{"compound": "amorphous InGaZnO4", "system": "O atom (bonded to 2 In, 1 Ga and 1 Zn; 2.91 Å from the defect) at interstitial H (charge -1; as H on metal; nearest metals Ga at 1.6 Å, Ga at 2.1 Å, Zn at 3.3 Å, In at 3.3 Å and Ga at 3.3 Å)", "method": "HSE06 on r2SCAN geometries", "remark": "such values missed their lab check; a learned potential made the glass; usually not the lowest form at this charge", "quadrupole coupling C_Q of ¹⁷O [MHz]": 1.48}
{"compound": "α-cristobalite SiO2(101) surface with 4.9 single silanol groups per nm²", "system": "Zr atom (in C8H26N4Zr; bonded to 4 N, and to 2 O of the surface) of reacted Zr(NMe2)4 (turned into C8H26N4Zr (with H2 from the slab, on O)), coverage 0.61 per nm²", "method": "r2SCAN ΔSCF on r2SCAN+rVV10 geometries", "remark": "not checked against measurements; other products may be lower; less sure for a transition metal in a compound", "core-level Zr 3d5/2 binding-energy shift (relative to Zr bonded to 4 N in gaseous Zr(NMe2)4) [eV]": 1.72, "initial-state part of the Zr 3d5/2 shift (relative to Zr bonded to 4 N in gaseous Zr(NMe2)4) [eV]": 2.18, "final-state (screening) part of the Zr 3d5/2 shift (relative to Zr bonded to 4 N in gaseous Zr(NMe2)4) [eV]": -0.46}